O diffusion along the Σ11 (332)[1-10] symmetric tilt grain boundary in fcc Cu was studied in DFT-PBEsol (remark: the same calculation in r2SCAN missed its lab check), where its excess energy of O on a substitutional site over the most favorable O configuration there equals 0.44 eV and its energy of O in the interstitial position above its ground-state configuration there equals 0.00 eV.